Sr2NpN3 in Cmc21; r²SCAN shifted to the HSE06 gap; refractive index at 589 nm (along a) 2.79; refractive index at 589 nm (along b) 3.35; refractive index at 589 nm (along c) 2.69
Ba$_{7}$In$_{2}$P$_{2}$ in Cmmm; r2SCAN; plasma frequency 1.67 eV; rms Fermi velocity 3.02 ×10⁵ m/s; resistivity times mean free path 58.2 ×10⁻¹⁶ Ω m²; lowest plasma frequency 1.33 eV; highest plasma frequency 2.03 eV; resistivity times mean free path along best axis 45.0 ×10⁻¹⁶ Ω m²
SrMgVF$_{6}$ in P$\bar{3}$1c; r²SCAN+U; mean Bader basin volume (Sr) 17.6 Å³; mean Bader basin volume (Mg) 4.4 Å³; mean Bader basin volume (V) 10.6 Å³; mean Bader basin volume (F) 15.9 Å³
AuTiF$_{6}$ in P$\bar{1}$; r²SCAN+U+rVV10; elastic constant (C45) 1.6 GPa; elastic constant (C46) 9.7 GPa; elastic constant (C56) 13.7 GPa
KLi2Sb3S6 in C2/m; r2SCAN; computed least direct gap 1.18 eV; computed band gap with spin-orbit coupling 0.73 eV
Ca2MnRh2 in Immm; r2SCAN; resistivity times mean free path along worst axis 27.7 ×10⁻¹⁶ Ω m²
CrCoRh$_{4}$Ga$_{2}$ in P4/mmm; r2SCAN; states at the Fermi level 0.39 per eV per atom
Ag(NH3)Br in P21/m; r²SCAN+rVV10; computed least direct gap 2.92 eV
Ba$_{6}$Si$_{2}$HBr$_{3}$ in C2/m; r²SCAN+rVV10; electron effective mass 0.50 electron masses
NiAl$_{2}$TeO$_{6}$ in C2/c; r²SCAN+U; bulk over shear modulus 1.98; longitudinal sound speed 6.44 km/s; transverse sound speed 3.54 km/s; mean sound speed 3.95 km/s; Debye temperature 522 K; minimum lattice thermal conductivity 1.5 W/(m K)
PdInSn in Fmmm; r2SCAN; nearest neighbours (Pd–Pd) 2.83 Å; nearest neighbours (Pd–Sn) 2.84 Å; nearest neighbours (Pd–In) 2.87 Å
Ni2SeS in Cmm2; r2SCAN; colour CIELAB (L*) 74; colour CIELAB (a*) 5; colour CIELAB (b*) 2; colour CIELAB (C*) 5
C$_{13}$H$_{9}$NO$_{2}$ in P2$_{1}$; r²SCAN+rVV10; electron effective mass 4.10 electron masses
TlNpGeO$_{5}$ in C2/c; r2SCAN; electron effective mass 8.10 electron masses
MgTaN$_{2}$ in P4/mmm; r2SCAN; plasma frequency 6.75 eV; rms Fermi velocity 10.2 ×10⁵ m/s; resistivity times mean free path 11.2 ×10⁻¹⁶ Ω m²; lowest plasma frequency 6.52 eV; highest plasma frequency 6.86 eV; resistivity times mean free path along best axis 11.0 ×10⁻¹⁶ Ω m²
Sc2FeCuC in P4/mmm; r2SCAN; electrons per atom (filled shells, Sc 3d) 1.9; band centre from the Fermi level (filled shells, Sc 3d) -2.03 eV; electrons per atom (filled shells, Fe 3d) 6.7; band centre from the Fermi level (filled shells, Fe 3d) -2.33 eV; electrons per atom (filled shells, Cu 3d) 9.7; band centre from the Fermi level (filled shells, Cu 3d) -2.85 eV